## coherent Si0.5Ge0.5/Si(001) heterostructure with Si0.5Ge0.5 strained to the substrate, interstitial H (charge -1; 7.3 Å into the Si from the interface; nearest its centre are H at 0.0 Å, Si at 1.7 Å and Si at 2.5 Å) in a stack
PBEsol on HSE06 geometries results
remark: atoms' shifts narrowly missed their lab check; one small model of the interface
initial-state Si 2p binding-energy shift caused by the defect (one atom 1.7 Å from the defect's centre): -0.38 eV
initial-state Si 2p binding-energy shift caused by the defect (mean over 3 atoms 2.5 Å from the defect's centre): -0.29 eV
initial-state Si 2p binding-energy shift caused by the defect (mean over 3 atoms 2.6 Å from the defect's centre): -0.38 eV
initial-state Si 2p binding-energy shift caused by the defect (mean over 3 atoms 2.9 Å from the defect's centre): -0.23 eV
initial-state Si 2p binding-energy shift caused by the defect (one atom 4.2 Å from the defect's centre): -0.47 eV
initial-state Si 2p binding-energy shift caused by the defect (mean over 5 atoms 4.4 Å from the defect's centre): -0.21 eV

## SiO2 film on the Si(001) substrate, Si dangling bond (backed by three Si, a model of the Pb1 centre) with added CH3 (charge 0; 0.5 Å into the amorphous SiO2 from the interface; nearest its centre are C at 0.1 Å, H at 1.1 Å and H at 1.1 Å) in a stack
PBEsol on HSE06 geometries results
remark: atoms' shifts narrowly missed their lab check; one small model of the interface
initial-state Si 2p binding-energy shift caused by the defect (one atom 3.4 Å from the defect's centre, the higher in value of 2 sorts there): 0.05 eV
initial-state O 1s binding-energy shift caused by the defect (mean over 2 atoms 3.5 Å from the defect's centre): 0.04 eV
initial-state Si 2p binding-energy shift caused by the defect (one atom 3.5 Å from the defect's centre): -0.05 eV
initial-state Si 2p binding-energy shift caused by the defect (one atom 3.6 Å from the defect's centre): 0.02 eV
initial-state O 1s binding-energy shift caused by the defect (one atom 3.8 Å from the defect's centre): 0.00 eV
initial-state Si 2p binding-energy shift caused by the defect (mean over 2 atoms 3.8 Å from the defect's centre): 0.02 eV

## SiO2/4H-SiC (polar faces), Si dangling bond (backed by three C) with added SH (charge 0; 0.8 Å into the amorphous SiO2 from the interface at the Si face (0001) of 4H-SiC; nearest its centre are S at 0.8 Å, H at 1.3 Å and Si at 1.7 Å) in a stack
PBEsol on HSE06 geometries results
remark: atoms' shifts narrowly missed their lab check; one small model of the interface
initial-state Si 2p binding-energy shift caused by the defect (one atom 1.7 Å from the defect's centre): 1.09 eV
initial-state C 1s binding-energy shift caused by the defect (one atom 2.5 Å from the defect's centre): -0.01 eV
initial-state O 1s binding-energy shift caused by the defect (one atom 2.6 Å from the defect's centre): 0.06 eV
initial-state O 1s binding-energy shift caused by the defect (one atom 2.8 Å from the defect's centre): -0.60 eV
initial-state Si 2p binding-energy shift caused by the defect (one atom 2.9 Å from the defect's centre): -0.03 eV
initial-state C 1s binding-energy shift caused by the defect (one atom 2.9 Å from the defect's centre): 0.44 eV